Computed values

According to rev-vdW-DF2, subsurface interstitial P under the Al-terminated Al3Ti(110) surface (1.4 P atoms/nm², most stable site 2.15 to 5 Å deep) (remark: metastable, as a structure with a displaced host atom lies over 1 eV lower) has a z(P) − z(top atoms of clean surface) of -3.91 Å, a P–Al nearest-neighbour distance of 2.28 Å, a P–Ti nearest-neighbour distance of 2.72 Å and a Bader charge on P of -2.81 e.

According to rev-vdW-DF2, subsurface interstitial P under the Pd(100) surface (1.6 P atoms/nm², most stable site up to 2.15 Å deep) (remark: a host atom moved far off its site; metastable, as a structure with a displaced host atom lies lower) has a z(P) − z(top atoms of clean surface) of -0.85 Å, a P–Pd nearest-neighbour distance of 2.13 Å and a Bader charge on P of 0.53 e.